Calculated properties

With r²SCAN on HSE06 geometries, we obtain for the C_{Al}-Y_{Al} associate in alpha-Al₂O₃ (R3̄c) (charge 0, spin 1/2, about C1 symmetry, nucleus: O with 4 Al at 1.84 to 1.97 Å, 2.54 Å from the atom with the most spin) a quadrupolar coupling constant χ of oxygen-17 of 2.75 MHz and a net unpaired spin inside the atomic Voronoi polyhedron of 0.018 electrons.
With DD-r²SCAN, we obtain for Cr_{La} in A-La₂O₃ (overall spin moment 3 μB when the defect charge is 0, 4 μB when it is -1) (remark: the host also self-traps holes; such values missed their lab check) a vertical luminescence energy for valence-band hole capture, initial defect charge -1 of 1.62 eV and a vertical valence-band-to-defect transition energy, initial charge 0 of 5.39 eV.
With r2SCAN meta-GGA, we obtain for the Ni-doped Σ5 (001) twist grain boundary of fcc Rh (replacing Rh, 2.77 solute atoms per nm²) (remark: the functionals differ on the solute's moment) a Ni solute magnetic moment of 0.70 Bohr magnetons.
With rev-vdW-DF2, we obtain for the reaction Ru(C₆H₆)* → Ru* + C₆H₆* on Al-terminated RuAl(100) precovered with 9.3 Al per nm² (supercell area of 1.07 nm²) (remark: this method puts whole depositions too far uphill) an energy of reaction with all species adsorbed separately of 0.82 eV.
Calculations on the band of the Ga-O stretch of O bonded to Al, Ga and In (mixed with the Al-O stretch of O bonded to Al, Ga and In; skeletal bend at In bonded to five O; one mode per cell) at the reacting site before the step O-H* + O-AlMe2* → (O)2AlMe* + CH4 (earlier: AlMe3 monomer binds at O-H and loses Me as CH4) on a-InGaZnO₄ with 6.9 surface OH sites per nm² (1.2 nm² surface cell) with r²SCAN+rVV10 (remark: not checked against measurements; one small patch, and a learned potential made the glass; noisy force constants) yield an IIR per cell (E ⊥ surface) of 31 km/mol.
Calculations on As on Ga's site next to Te on As's site in zinc-blende GaAs (F-43m) (charge 0, spin 1/2, about C3v symmetry, nucleus: As with 4 Ga at 2.45 to 2.46 Å, 6.15 Å from the atom with the most spin, mean of 6 alike) with PBEsol on HSE06 geometries (remark: the isotropic part lacks core polarization; in a test radical the isotropic part was over 25% off the all-electron value) yield a ⁷⁵As isotropic hyperfine coupling constant a_iso of 55.5 MHz and a ⁷⁵As anisotropic HFCC (A∥ − A_iso)/2 of 0.81 MHz.
Calculations on the aqueous complexation of [Mn(C₂H₈N₂)(H₂O)₄]²⁺ by C₂H₈N₂ yielding [Mn(C₂H₈N₂)₂(H₂O)₂]²⁺ + 2 H₂O (ligand, in any protonation state: ethylenediamine) with ωB97M-V/C-PCM//B3LYP-D4 with no outer waters (remark: the same calculation in ωB97M-V/SMD missed its lab check) yield a log K for binding at 25 °C of 9.6.
With r²SCAN+rVV10, we obtain for an N dangling bond (backed by two Si) near the interface of nitrided SiO2 on Si0.75Ge0.25(110) strained to Si (0.3 Å into the amorphous SiO2 from interface 2, total charge 0, reaction: N-H + H′2 → N-H′ + HH′) (remark: one path at one site in one model; the same calculation in HSE06 missed its lab check) an initial state (IS) energy with the noninteracting neutral passivated defect and H₂ gas molecule as the reference of 0.19 eV, a transition-state energy relative to the isolated neutral passivated site and gas-phase H₂ of 3.41 eV and an EFS relative to isolated neutral passivated site + H₂(g) of 0.20 eV.
With rev-vdW-DF2, we obtain for the CCHC* → CHC* + C* step on the Si-terminated (210) surface of HfSi (axes b < c < a) (remark: not checked against measurements; the surface itself rearranges) an energy of reaction with all species adsorbed separately of 0.87 eV.
With HSE06 hybrid DFT, we obtain for a Ga vacancy near the interface of HfO2 on GaAs(110) (7.1 Å into the GaAs from interface 2, the lower (110) face of GaAs against HfO2, at a site bonded to 4 As) (remark: one site in one model; the defect moves or rebonds away from this site; this method missed its lab check) an isotropic Ga-69 hyperfine coupling constant of the atom with the largest spin density, charge state 0 of 1957.0 MHz.
With G0W0@ωB97X-D3(BJ)//ωB97X-D3(BJ), we obtain for gaseous RuMe2 (name: dimethylruthenium) (remark: not checked against measurements) a vertical ionization energy from occupied level 1 (counted from the HOMO, degenerate levels as one) of 7.5 eV, a vertical ionization energy from occupied level 2 (counted from the HOMO, degenerate levels as one) of 7.8 eV, a vertical ionization energy from occupied level 3 (counted from the HOMO, degenerate levels as one) of 8.4 eV, a vertical ionization energy from occupied level 4 (counted from the HOMO, degenerate levels as one) of 9.2 eV, a vertical ionization energy from occupied level 5 (counted from the HOMO, degenerate levels as one) of 9.8 eV and a vertical ionization energy from occupied level 6 (counted from the HOMO, degenerate levels as one) of 10.2 eV.
Calculations on the In_{Hf}-Hᵢ associate in monoclinic HfO₂ (charge -1, spin 1/2, about C1 symmetry, nucleus: Hf with 7 O at 2.10 to 2.24 Å and 1 H at 2.38 Å, with the most spin) with r²SCAN on HSE06 geometries (remark: this charge is never the stable one) yield a net unpaired spin inside the atomic Voronoi polyhedron of 0.280 electrons.
With optB88-vdW//rev-vdW-DF2, we obtain for Al(CH₃)₃ adsorbate on Al/Ni-terminated NiAl(110) with a preadsorbed Me-amd density of 3.0 nm⁻² (1.64 nm² cell, Me-amd: N,N'-dimethylacetamidinate) (remark: the same calculation in rev-vdW-DF2 missed its lab check on clean surfaces) an adsorbate binding energy (negative = attractive) of -0.60 eV.
Calculations on a C atom (in C6H16N, which has no bond to the surface; bonded to 3 H and C; one of 3 alike) of reacted NEt3 (turned into C6H16N (with H from the slab, with no bond to the surface)) on hydroxylated anatase TiO2(001), with 4.7 terminal OH per nm² (coverage 0.78 per nm²) with r²SCAN on r²SCAN+rVV10 geometries (remark: the real surface's full reconstruction is left out; other products may be lower) yield a Bader charge on C in the ground state of 0.00 e, a net Bader charge of the core-ionized carbon atom, core-hole charge included of -1.14 e, an adsorbate Bader electron gain in the core-hole state (overstates charge transfer) of 0.05 and a range (max − min) of C 1s shifts over like atoms in the initial-state approximation of 0.42 eV.
Calculations on the O atom (of those within 4 Å) whose 1s level changes most at an O vacancy (charge +2) in amorphous indium gallium oxide with an atomic In:Ga ratio of 1:5 with HSE06 on r²SCAN geometries (remark: such values missed their lab check; a learned potential made the glass; some sites aren't minima in HSE06; most sites include a lasting rearrangement of the glass) yield a mean abs(C_Q) of ¹⁷O over 38 sites of 5.42 MHz, a minimum magnitude of the ¹⁷O quadrupolar coupling constant C_Q over 38 sites of 2.50 MHz, a highest absolute value of C_Q(¹⁷O) across 38 sites of 7.73 MHz, a standard deviation (1σ) of the magnitude of the ¹⁷O quadrupolar coupling constant C_Q over 38 sites of 1.29 MHz, a size of the quadrupole coupling C_Q of ¹⁷O, mean over the 4 sites where it's bonded to 2 Ga of 5.46 MHz and a size of the quadrupole coupling C_Q of ¹⁷O, mean over the 20 sites where it's bonded to 3 Ga of 5.73 MHz.
Calculations on Bi_{S} in zincblende CdS (F4̄3m) with r2SCAN meta-GGA (remark: this charge state isn't settled) yield a net atomic charge of Bi from Bader analysis, defect charge state +2 of 0.18 e.